Crystal	Symmetry	System	Functional	E_form [eV per atom]
Sr2LuBiO6 (strontium lutetium bismuth oxide)	P21/c	-	r2SCAN meta-GGA	-2.67
CsK2As7P4	P1	-	r2SCAN meta-GGA	-0.33
LaYO2Te	Cmcm	-	r2SCAN meta-GGA	-3.27
K2GeO2S	C2/m	-	r2SCAN meta-GGA	-1.64
ReAlSi	P4/nmm	-	r2SCAN meta-GGA	-0.52
NaGaGe	P4/nmm	no spin	r2SCAN meta-GGA	-0.19
Li3CuO2 (lithium copper oxide)	Ibam	-	r2SCAN meta-GGA	-1.62
CsRbPtP2 (cesium rubidium platinum phosphide)	Cmcm	-	r2SCAN+rVV10	-0.64